stannite Cu2SiTe4Zn (I-42m, #121), Zr_Zn center, 1 in every 5 substituted; TASK; net spin moment of the cell: 2 μB; largest spin moment on one atom: 0.949 μB
AgAuK4P2 (C2/m, #12), V_P[0] center, 32-site supercell; DFT-PBEsol (remark: doubtful); net spin moment of the cell: 0.333 μB; largest spin moment on one atom: 0.018 μB
N3Sr3V (Cmcm, #63), Vac_V[0] center, 28-site supercell; DFT-HSE06; net spin moment of the cell: 3 μB; largest spin moment on one atom: 0.588 μB
MoS2Te2W (P-3m1, #164), Br_Te center (site 2 of 2), doped with 6.25% bromine; rVV10 (remark: doubtful); net spin moment of the cell: 0.147 μB; largest spin moment on one atom: 0.031 μB
ferroelectric LiTaO3 (R3c), Bi substituting for Li, 12.5% Bi; DFT-r2SCAN (remark: doubtful: the moment doesn't fit the electron count, so bands are partly filled on this k-mesh); net spin moment of the cell: 0.667 μB; largest spin moment on one atom: 0.068 μB
enargite-type Cu3PS4, Sb_S center (site 1 of 3), 1 in every 16 substituted; DFT-PBEsol (remark: doubtful: the moment doesn't fit the electron count, so bands are partly filled on this k-mesh); net spin moment of the cell: 0.778 μB; largest spin moment on one atom: 0.125 μB
BiI2O2Y, Te_I center (next to 1 Bi, 4 I, 4 O and 4 Y) in a sheet, 1 in every 8 substituted; DFT-HSE06 (remark: doubtful); net spin moment of the cell: 1 μB; largest spin moment on one atom: 0.514 μB
F6MgTi (Fm-3m, #225), In_Mg center, 1 in every 4 substituted; WC; net spin moment of the cell: 1 μB; largest spin moment on one atom: 0.286 μB
S3Sc2 (C2/c, #15), P_S center (site 1 of 2), 1 in every 30 substituted; r2SCAN+rVV10; net spin moment of the cell: 1 μB; largest spin moment on one atom: 0.524 μB
Mg3Zn5S5Se3 (Pm), Cu substituting for Zn (site 4 of 5), 1 in 10; DFT-PBEsol (remark: doubtful: the moment doesn't fit the electron count, so bands are partly filled on this k-mesh); net spin moment of the cell: 0.556 μB; largest spin moment on one atom: 0.173 μB
GdNbO4 (C2/c), Re substituting for Nb, 25% Re; OFR2; net spin moment of the cell: 30 μB; largest spin moment on one atom: 6.663 μB
AgF6KZr (P312, #149), K_i[0] center, 27-site supercell; r2SCAN+rVV10; net spin moment of the cell: 1 μB; largest spin moment on one atom: 0.210 μB
PtS10Sn4 (P-3m1, #164), Sb_S center (site 3 of 5), 1 in every 30 substituted; DFT-PBEsol (remark: doubtful: the moment doesn't fit the electron count, so bands are partly filled on this k-mesh); net spin moment of the cell: 0.750 μB; largest spin moment on one atom: 0.284 μB
Cd2MgSTe2 (P3m1, #156), vanadium substitutional on cadmium (next to 3 S and 1 Te), 1 in every 8 substituted; DFT-r2SCAN; net spin moment of the cell: 3 μB; largest spin moment on one atom: 2.473 μB
α-O5V2, H_O center (1-fold site), 1 in every 20 substituted; DFT-r2SCAN (remark: doubtful: the cell isn't fully relaxed); net spin moment of the cell: 1 μB; largest spin moment on one atom: 0.267 μB
triclinic double perovskite MgMoO6Sr2, Cl_O center (site 1 of 3), 1 in every 24 substituted; DFT-HSE06 (remark: doubtful); net spin moment of the cell: 1 μB